Calculated properties

According to r2SCAN on HSE06 geometries, the (F_i + Zn_In) complex in bixbyite indium oxide (space group Ia-3) (charge -1, spin 1/2, on the In site with 6 O at a mean 2.18 Å, about C1 symmetry, nucleus: In with 1 F at 2.15 Å and 6 O at 2.15 to 2.28 Å, 2.2 Å from the atom with the most spin) (remark: the isotropic part lacks core polarization) has a Fermi contact hyperfine parameter a of ¹¹⁵In of -73.6 MHz and a ¹¹⁵In dipolar hyperfine coupling T (A∥ = A_iso + 2T) of -0.72 MHz.